DFT results

Within DFT-PBEsol, a TaReS₂Te₂(110) slab in Imm2 (film thickness 10.2 Å) is found to have a work function of 4.7 eV.